formula & symmetry & method & result \\
\hline
Ba3MgIr2O9 & P63/mmc & r2SCAN & Ba-projected mean phonon frequency 99 cm^-1; Mg-projected mean phonon frequency 289 cm^-1; Ir-projected mean phonon frequency 194 cm^-1; O-projected mean phonon frequency 394 cm^-1 \\
TlSe-type KInS2 & I4/mcm & r2SCAN & K-projected mean phonon frequency 109 cm^-1; In-projected mean phonon frequency 126 cm^-1; S-projected mean phonon frequency 220 cm^-1 \\